When MnPd2Ni6 [C2/m] is calculated with PET-OMat-S (machine-learned potential) (remark: without LO-TO splitting), the highest-frequency Γ mode without LO–TO splitting is 261 cm-1.

When Rb3K3Cd6AsP5 [P31m] is calculated with DFT-HSE06, the theoretical minimum direct band gap is 0.875 eV and the direction-averaged hole mass mh (harmonic mean) is 0.153 mₑ.

We ran SevenNet-0 (machine-learned potential) on SnPbGe2 [Cm] and found that its volume per atom is 31.9 Å³/atom.

When BaInSiF [P4/nmm] is calculated with DFT-r2SCAN, the heat of formation is -1.73 eV per atom.

When FrCs2Ag3Sb2 [R-3m] is calculated with DFT-PBEsol, the elastic modulus C13 is 12.97 GPa, the elastic modulus C33 is 33.96 GPa, the elastic modulus C44 is 9.00 GPa, the ν (Hill average) is 0.319, the longitudinal sound velocity vl (polycrystalline) is 2.146 km/s and the shear sound speed (polycrystalline) is 1.106 km/s.

When cubic perovskite strontium metasilicate ((001) biaxial strain, ε = -0.5%) is calculated with DFT-HSE06, the theoretical bandgap energy is 4.82 eV.

We ran MVS on Ga3BP4 [I-42m] (12 GPa) and found that its direction-averaged hole mass mh (harmonic mean) is 0.276 mₑ.

When In3S4 [Fd-3m] (-2% biaxial strain in the (001) plane) is calculated with DFT-r2SCAN, the DOS within ~0.4 eV of EF is 0.326 states/eV per atom and the mean biaxial stress (tension positive) is -1.064 GPa.

When MnSeO5 [C2/c] is calculated with DFT-PBEsol, the heat of formation is -0.99 eV per atom.

We ran rev-vdW-DF2 on NiPt3O8 [P-3m1] and found that its direction-averaged hole mass mh (harmonic mean) is 2.436 mₑ.

We ran DFT-PBEsol on CuAgB2S4 [I-4] and found that its electron effective mass m* is 0.57 mₑ.

We ran DFT-r2SCAN on PbO [Fm-3m] and found that its K0 is 100 GPa. Experiment gives PbO (phase not stated) a bulk modulus of 23.1 GPa.

We ran DFT-PBEsol on InAl2As2Sb [Cm] and found that its heat of formation is -0.26 eV per atom.

When W3Pt2 [P63/mmc] is calculated with DFT-HSE06, the theoretical bandgap energy is 0.00 eV.

When CoAu2SnIn [P3m1] is calculated with DFT-PBEsol, the net spin moment is 0.18 μB/atom.

We ran WC on BaCuF6 [R-3m] (remark: doubtful: it includes the strain energy of another functional's geometry) and found that its heat of formation is -2.28 eV per atom.

We ran DFT-HSE06 on Sn3PbTe4 [Pm-3m] (3 GPa) and found that its theoretical bandgap energy is 0.00 eV.

When NaS [Cmce] (+0.75% shear strain between [100] and [010]) is calculated with GLLB-SC, the electron effective mass m* is 0.83 mₑ.

When La4PtZn2Pd [Pmm2] (in the La4PtNi2Pd lattice) is calculated with DFT-HSE06, the DOS within ~0.2 eV of EF is 0.801 states/eV per atom.

We ran DFT-PBEsol on Co2PtSiGe [Amm2] (at 6 GPa) and found that its DOS within ~0.4 eV of EF is 0.789 states/eV per atom and its highest spin moment of any atom is 0.806 Bohr magnetons.

We ran DFT-r2SCAN on Cu2GeTe3 [Imm2] (+1% uniaxial strain along [001], other dimensions held) and found that its DOS within ~0.2 eV of EF is 0.157 states/eV per atom.

When Y4Ag3Zn [P4/mmm] is calculated with DFT-PBEsol, the DOS within ~0.2 eV of EF is 0.733 states/eV per atom.

We ran DFT (LDA) on ScSb3Se4Te2 [Cm] (remark: doubtful: it includes the strain energy of another functional's geometry) and found that its heat of formation is -0.55 eV per atom.

We ran HSE06+D3 on C2H6N10S2 [P-1] and found that its volume per atom is 10.7 Å³/atom.